DFT results

DFT-HSE06 predicts that Am4CmN5 in #87 has a calculated band gap of 0.00 eV.
r²SCAN+U gives PuK2O4 in #139 a calculated band gap of 1.13 eV.
r²SCAN+rVV10 predicts that IrSrSb in #12 has a calculated band gap of 0.00 eV.
r²SCAN+rVV10 predicts that C10H19N2O4P in P21 has a calculated band gap of 5.17 eV.
DFT-HSE06 predicts that CrAgRb2Cl6 in #164 has a calculated band gap of 3.13 eV.
r²SCAN+rVV10 predicts that C17H17FO2 in #2 has a calculated band gap of 2.74 eV.
DFT-HSE06 predicts that PdFr2S2 in #71 has a calculated band gap of 2.09 eV.
DFT-r2SCAN predicts that Ti2Na2As2O in #139 has a calculated band gap of 0.18 eV.
DFT-HSE06 gives K2SnBr6 in P4/mnc a calculated band gap of 2.63 eV.
DFT-r2SCAN gives MgP4 in #14 a calculated band gap of 0.77 eV.
DFT-HSE06 gives PtRb2I4Cl2 in #12 a calculated band gap of 1.27 eV.
DFT-r2SCAN predicts that Sr2ZrIrO6 in P21/c has a calculated band gap of 0.00 eV.
DFT-HSE06 gives HoGdH2I4 in #187 (remark: 4f levels left out) a calculated band gap of 3.66 eV.
DFT-HSE06 gives ScRb5O4 in #59 a calculated band gap of 3.12 eV.
DFT-HSE06 predicts that C8H7CoN3OS2 in #2 has a calculated band gap of 3.50 eV.
DFT-r2SCAN gives MoNd2N4 in #70 (remark: 4f levels left out) a calculated band gap of 1.41 eV.